When S for Si in plane 2 (site 4, with 1 Co and 4 Si as neighbours) at a contact of amorphous Co0.50Si0.50 on Si, sample 2 is calculated with r²SCAN (VASP, relaxed, force limit: 0.01), the impurity segregation energy from the bulk is -1.64 eV, the ΔΦ$_{Bn}$ is -0.550 eV and the dopant-induced volume change ΔV is 5.56 Å3.

When Sb_Si at the a-Ti$_{0.50}$Si$_{0.50}$/Si contact (plane 3, site 1, 4 Si neighbours, sample 17) is calculated with r²SCAN (VASP, relaxed), the impurity segregation energy from the bulk is -0.368 eV, the ΔΦ$_{Bn}$ is -0.428 eV and the dopant-induced volume change ΔV is 9.23 Å3.

We ran HSE06 + spin-orbit coupling on Sn in a void of the film (site 2, with 2 Ti and 6 Si as neighbours) at a contact of amorphous Ti0.33Si0.67 on Si, sample 3 and found that its impurity segregation energy from the bulk is 0.674 eV and its ΔΦ$_{Bn}$ is -0.126 eV.

We ran PET-MAD (a learned potential, unrelaxed) on Ga for Si in plane 3 (site 1, with 4 Si as neighbours) at a contact of amorphous Co0.50Si0.50 on Si, sample 4 and found that its impurity segregation energy from the bulk is 0.229 eV.